DFT results

Task: estimate the r2SCAN+rVV10 result for a single Pt adatom on bare monoclinic ZrO2(-111).
Answer: adatom–O bond length (shortest) at the lowest-barrier diffusion transition state 2.06 Å, transition-state height above the clean surface's topmost atom, for the lowest-barrier hop 0.86 Å, Bader charge at the transition state for the most favourable hop -0.01 e and size of the adatom's Hirshfeld spin moment at the activated state of the easiest hop 0.00 μB